First-principles data

Q: What does DFT (r2SCAN) give for Ho$_{3}$InN in Pm$\bar{3}$m, no. 221?
A: The field gradient Vzz (In) is 0.00 ×10²¹ V/m² and the field gradient Vzz (N) is 0.00 ×10²¹ V/m².

Q: What does DFT (r2SCAN) give for YBi2O4Cl in P4/mmm?
A: The electron density of states mass is 0.30 m_e, the effective density of conduction states at 300 K is 4.1e+18 per cm³, the distance to the next conduction band is 2.28 eV, the hole mass is 1.1 m_e, the hole density of states mass is 2.0 m_e and the effective density of valence states at 300 K is 7e+19 per cm³.

Q: What does DFT (r2SCAN) give for ZrNbW4 in F-43m?
A: The nearest neighbours (W–W) is 2.67 Å, the nearest neighbours (Nb–W) is 3.13 Å and the nearest neighbours (Zr–W) is 3.13 Å.

Task: estimate the r2SCAN+rVV10 result for ordered CrSe$_{1.5}$S$_{0.5}$ in P3m1, no. 156.
Answer: mean Bader charge (Cr) 1.17 e, mean Bader charge (Se) -0.54 e and mean Bader charge (S) -0.72 e

Q: What does DFT (r2SCAN) give for MnPZr in Pnma, no. 62?
A: The electrons per atom (filled shells, Zr 4d) is 3.3, the band centre from the Fermi level (filled shells, Zr 4d) is -2.91 eV, the electrons per atom (filled shells, Mn 3d) is 5.9, the band centre from the Fermi level (filled shells, Mn 3d) is -2.31 eV, the electrons per atom (filled shells, P 3p) is 3.8 and the band centre from the Fermi level (filled shells, P 3p) is -4.89 eV.

Q: What does DFT (r2SCAN) give for AlCuY$_{4}$ in C2/c, no. 15?
A: The magnetic moment is 0.2 μB/atom.

Task: estimate the DFT (r2SCAN) result for GeMgRh in P4/nmm, no. 129.
Answer: states at the Fermi level per eV per atom of its element (Rh 4d) 0.42, states at the Fermi level per eV per atom of its element (Ge 4s) 0.062 and states at the Fermi level per eV per atom of its element (Ge 4p) 0.47

Task: estimate the r2SCAN + SOC result for AcF$_{2}$O$_{4}$Tc in P1, no. 1.
Answer: valence spin splitting 120 meV, conduction spin splitting 17 meV and conduction spin splitting coefficient α 0.07 eV Å

Q: What does r2SCAN+U give for CsRb2NpCl6 in P21/c?
A: The quadrupole coupling size (Rb) is 9.54 MHz and the highest NQR line (Rb) is 5.07 MHz.

Task: estimate the hybrid DFT (HSE06) result for Br$_{8}$K$_{3}$MgTl$_{3}$ in R$\bar{3}$m, no. 166.
Answer: computed band gap 4.3 eV

Task: estimate the DFT (r2SCAN) result for AuBa$_{8}$Pt$_{4}$ in Cm, no. 8.
Answer: states at Fermi level with spin-orbit coupling 0.48 per eV per atom

Q: What does DFT (r2SCAN) give for FeNiZr in Imma, no. 74?
A: The nearest neighbours (Fe–Fe) is 2.44 Å, the nearest neighbours (Fe–Ni) is 2.48 Å and the nearest neighbours (Zr–Ni) is 2.88 Å.

Q: What does DFT (r2SCAN) give for Ge$_{4}$La$_{3}$Rh$_{4}$ in Immm, no. 71?
A: The absorption of a small sphere in water (400 to 700 nm) is 17 μm²/μm³ and the absorption of a small sphere in water (700 to 1350 nm) is 5.7 μm²/μm³.

Task: estimate the DFT (r2SCAN) result for N$_{2}$Zr$_{3}$ in P$\bar{3}$m1, no. 164.
Answer: colour CIELAB (L*) 82, colour CIELAB (a*) -7, colour CIELAB (b*) 8 and colour CIELAB (C*) 11

Q: What does r2SCAN + SOC give for Co$_{2}$RhW in Cmcm, no. 63?
A: The magnetic anisotropy constant is 2.11 MJ/m³ and the magnetic anisotropy energy is 0.33 meV per magnetic atom.

Q: What does DFT (r2SCAN) give for Rh$_{3}$Te$_{2}$ in P2$_{1}$/m, no. 11?
A: The reflectance (450 nm) is 54 %, the reflectance (550 nm) is 57 %, the reflectance (633 nm) is 59 % and the reflectance (650 nm) is 59 %.